Simulation summary

When InSb (indium antimonide) (P4/nmm) is calculated with HISS, the average DOS within approximately ±0.2 eV of the Fermi level is 0.167 states/eV per atom. When HfRh₂Pt (P4/mmm) (keeping the HfRh₂Ni lattice) is calculated with HSE12, the lowest zone-centre optic mode frequency (negative when imaginary) is 150.4 cm⁻¹. We ran mBJ on Ga4AlN5 (I-4) and found that its reciprocal of the direction-averaged inverse hole effective mass is 0.562 m_e. When Hf₄ZnC₂S (P-6m2) (keeping the Hf₄ZnN₂S lattice) is calculated with HSE, the calculated band-gap energy is 0.00 eV.